Compound; System; Functional; Remark; Result
SiMe2(NMe2)2 adsorbed on α-cristobalite SiO2(101) with 2.4 OSiMe3 and 2.4 OH per nm²; molecular adsorbate, areal density 0.61 nm⁻²; r2SCAN+rVV10; "not checked against measurements; one of several forms of this termination"; adsorption energy (negative if bound) -0.65 eV
HBr adsorbed on W(110); -; RPBE//rev-vdW-DF2; the same calculation in rev-vdW-DF2 missed its lab check; adsorption energy E_ads (negative = bound) 0.00 eV